{"compound": "aqueous conversion of [Hg(C3H4N2)2(H2O)2]²⁺ (roughly seesaw, singlet, ligand bound by 2 ring N, protonated at ring N ×2) to [Hg(C3H4N2)2]²⁺ (linear, singlet, ligand bound by 2 ring N, protonated at ring N ×2)", "system": "balanced by liquid water; ligand, in any protonation state: imidazole", "method": "r2SCAN-D4/SMD//B3LYP-D4 with no outer waters", "remark": "not checked against measurements", "standard Gibbs energy change at 25 °C [kJ/mol]": 1.2}
{"compound": "the aqueous conversion of [V(NH2OH)(H2O)5]³⁺ (octahedral, triplet, ligand bound by 1 O on N, protonated at amine N) to [V(NH2OH)(H2O)6]³⁺ (capped trigonal prismatic, triplet, ligand bound by 1 O on N, protonated at amine N)", "system": "balanced by liquid water; ligand, in any protonation state: hydroxylamine", "method": "PBE0-D3(BJ)/SMD//B3LYP-D4 with no outer waters", "remark": "not checked against measurements", "standard Gibbs energy change at 25 °C [kJ/mol]": 42.4}
{"compound": "aqueous conversion of [Mn(C2O4)(OH)(H2O)3]⁻ (octahedral, sextet, ligand bound by 2 carboxyl O) to [Mn(C2O4)(OH)(H2O)]⁻ (tetrahedral, sextet, ligand bound by 2 carboxyl O)", "system": "balanced by liquid water; ligand, in any protonation state: oxalate", "method": "LC-ωPBE-D3(BJ)/SMD//B3LYP-D4 with no outer waters", "remark": "not checked against measurements", "standard Gibbs energy change at 25 °C [kJ/mol]": -3.5}
{"compound": "aqueous conversion of [Ca(C2H5O7P2)(H2O)6]⁻ (pentagonal bipyramidal, singlet, ligand bound by 1 phosphoryl O, protonated at alcohol O and phosphoryl O) to [Ca(C2H5O7P2)(H2O)7]⁻ (square antiprismatic, singlet, ligand bound by 1 phosphoryl O, protonated at alcohol O and phosphoryl O)", "system": "balanced by liquid water; ligand, in any protonation state: 1-hydroxyethane-1,1-diphosphonate", "method": "ωB97M-V/SMD//B3LYP-D4 with 12 explicit outer waters and a learned potential's vibrations", "remark": "not checked against measurements; unsure by about 10 kJ/mol", "standard Gibbs energy change at 25 °C [kJ/mol]": 4.0}